Calculated properties

Formula, Space group, Case, Method, Remark, Result
beta-Ga2O3, -, "Ge substituting for Ga, tetrahedral Ga site, q = +1, free-carrier scattering neglected, defect concentration 1 × 10²⁰ cm⁻³, lattice parameters b < c < a", PBEsol (partly with r2SCAN force constants) + T-matrix and Boltzmann transport, the same calculation in r2SCAN missed its lab check on dopants that give free carriers; the defect's scattering is probably a little low, a-axis phonon thermal conductivity at 300 K 12.5 W/mK; lattice thermal conductivity along the b axis at 300 K 20.8 W/mK; lattice thermal conductivity perpendicular to the ab plane at 300 K 16.4 W/mK
4H-SiC, -, "Ru substituting for Si, 4H polytype, hexagonal Si site, neutral charge state, defect concentration 1 × 10²⁰ cm⁻³, orientationally averaged", r2SCAN + T-matrix and Boltzmann transport, this method missed its lab check, phonon thermal conductivity at 300 K with mean free paths limited to 20 nm by boundary scattering 25.7 W/mK; phonon thermal conductivity at 300 K with mean free paths limited to 100 nm by boundary scattering 55.2 W/mK; phonon thermal conductivity at 300 K with mean free paths limited to 1000 nm by boundary scattering 90.9 W/mK
alpha-Al2O3, R-3c, "Fe on Al's site, neutral, 5 unpaired electrons, 1e20 defects/cm³, averaged over directions", PBEsol (partly with r2SCAN force constants) + T-matrix and Boltzmann transport, the same calculation in r2SCAN missed its lab check; leaves out scattering by the defect's spin or reorientation, LTC at 300 K with the defect modelled solely by its mass difference ΔM 33.7 W/mK; κ_lat at 300 K with the defect modeled as a pure force-constant perturbation 35.0 W/mK
ZnInGaO4, R3m, "Sn on In's site, ordered model, charge +1, no free-carrier scattering, averaged over directions", PBEsol (partly with r2SCAN force constants) + T-matrix and Boltzmann transport, "the same calculation in r2SCAN missed its lab check on dopants that give free carriers; the defect's scattering is probably a little low; the real, disordered material conducts heat much less well", "phonon thermal conductivity at 300 K and a defect density of 1 × 10¹⁷ cm⁻³ 23.2 W/mK; lattice thermal conductivity at 300 K for a defect concentration of 1 × 10¹⁸ cm⁻³ 23.2 W/mK; lattice thermal conductivity (LTC) with 1 × 10^19 defects/cm^3 at T = 300 K 23.2 W/mK; lattice heat conductivity for 1 × 10²⁰ defects per cubic centimetre at 300 K 22.7 W/mK; kL (300 K, defect conc. 1e21 cm⁻³) 19.5 W/mK"
cubic diamond (C), -, "Cr on a lattice site, defect conc. 1E20/cm³, zero charge, 2 unpaired e⁻", HSE06 (partly with r2SCAN force constants) + T-matrix and Boltzmann transport, "the same calculation in r2SCAN missed its lab check; leaves out scattering by the defect's spin or reorientation; from a small supercell, whose images affect the defect strongly", LTC at 300 K with the defect modelled solely by its mass difference ΔM 778 W/mK; κ_lat at 300 K with the defect modeled as a pure force-constant perturbation 824 W/mK
Si, -, "interstitial Zn atom, q = +1, S = 1/2, n_def = 1 × 10²⁰ cm⁻³, no scattering by free electrons or holes", r2SCAN + T-matrix and Boltzmann transport, this method missed its lab check on dopants that give free carriers; leaves out scattering by the defect's spin or reorientation, phonon thermal conductivity at 300 K with mean free paths limited to 20 nm by boundary scattering 13.4 W/mK; phonon thermal conductivity at 300 K with mean free paths limited to 100 nm by boundary scattering 25.5 W/mK; phonon thermal conductivity at 300 K with mean free paths limited to 1000 nm by boundary scattering 39.5 W/mK
β-Si3N4, P63/m, "Mg on Si's site, charge -2, no free-carrier scattering, averaged over directions", HSE06 (partly with r2SCAN force constants) + T-matrix and Boltzmann transport, the same calculation in r2SCAN missed its lab check on dopants that give free carriers; the defect's scattering is probably a little low; this method makes the pure crystal's conductivity far too high, "phonon thermal conductivity at 300 K and a defect density of 1 × 10¹⁷ cm⁻³ 204 W/mK; lattice thermal conductivity at 300 K for a defect concentration of 1 × 10¹⁸ cm⁻³ 201 W/mK; lattice thermal conductivity (LTC) with 1 × 10^19 defects/cm^3 at T = 300 K 178 W/mK; lattice heat conductivity for 1 × 10²⁰ defects per cubic centimetre at 300 K 106 W/mK; kL (300 K, defect conc. 1e21 cm⁻³) 43.9 W/mK"
cubic BN, -, "interstitial O atom, [defect] = 1×10²⁰ cm⁻³, q = -2, ignoring scattering from mobile carriers", HSE06 (partly with r2SCAN force constants) + T-matrix and Boltzmann transport, the same calculation in r2SCAN missed its lab check on dopants that give free carriers; the defect's scattering is probably a little low, phonon thermal conductivity at 300 K with mean free paths limited to 20 nm by boundary scattering 46.8 W/mK; phonon thermal conductivity at 300 K with mean free paths limited to 100 nm by boundary scattering 96.4 W/mK; phonon thermal conductivity at 300 K with mean free paths limited to 1000 nm by boundary scattering 172 W/mK